2H-AlP, (101̄0)-oriented surface, 16.7 Å thin film; DFT-HSE06; electron affinity (EA): 3.6 eV
thortveitite-type Mg2As2O7 (C2/m), (110) surface, 10.3 Å film; HSE06@PBE (remark: doubtful: the cells may differ in a second way, such as a distortion that only some of them made, so their differences needn't come from the stated change); electron affinity (EA): 4.0 eV
B1 ScN, (001)-oriented surface, 6.7 Å thin film; DFT-PBE; electron affinity (EA): 3.4 eV
rhombohedral ordered InP₀.₅Sb₀.₅ (R3m), (112̄0)-oriented surface, 6.6 Å thin film; PBE+D3(BJ); electron affinity (EA): 4.5 eV
zinc-blende Si₀.₅Ge₀.₅ (F4̄3m), (110)-oriented surface, 7.8-Å-thick slab passivated with hydrogen; HSE06@PBE; electron affinity (EA): 3.1 eV
Ga2TeSe (R3m), sheet, 3 layers; PBE+D3(BJ) (remark: doubtful); electron affinity (EA): 3.9 eV
rock-salt LiCl (Fm-3m), (110) surface, 14.3 Å film; LAK; electron affinity (EA): 1.3 eV
trigonal Si2 Sn1 (P3m1), (112̄0)-oriented surface, 4.1-Å-thick slab passivated with hydrogen; HSE06@PBE; electron affinity (EA): 2.7 eV
tetragonal Ga2 S4 Zn1 (I4̄2m), (101)-oriented surface, 9.3 Å thin film; HSE06+D4; electron affinity (EA): 3.8 eV
rhombohedral Al1 O3 Sc1 (R3c), (112̄0)-oriented surface, 5.1 Å thin film; DFT-PBE; electron affinity (EA): 2.7 eV
monoclinic B4 N3 P1 (Cm), (010)-oriented surface, 5.5 Å thin film; HSE06@PBE (remark: doubtful: the cells may differ in a second way, such as a distortion that only some of them made, so their differences needn't come from the stated change); electron affinity (EA): 2.5 eV
rhombohedral K1 Se2 Ti1 (R3m), (112̄0)-oriented surface, 7.5 Å thin film; DFT-PBEsol; electron affinity (EA): 2.3 eV
wurtzite CdTe (P6₃mc), (101̄0)-oriented surface, 12.1 Å thin film; revPBE; electron affinity (EA): 3.9 eV [experiment: CdTe (cubic, F-43m): electron affinity 4.28 eV]
tetragonal ordered MgSn₀.₅Si₀.₅N₂ (I4̄), (100)-oriented surface, 4.7 Å thin film; DFT-PBE; electron affinity (EA): 3.7 eV
tetragonal O2 Si1 (I4̄), (110)-oriented surface, 12.5 Å thin film; DFT-r2SCAN; electron affinity (EA): 4.2 eV [experiment: O2 Si1 (amorphous): electron affinity 0.9 eV (300 K, approximate)]
orthorhombic C1 Ge1 Si2 (Pmn2₁), (100)-oriented surface, 10.1 Å thin film; DFT-PBE; electron affinity (EA): 4.7 eV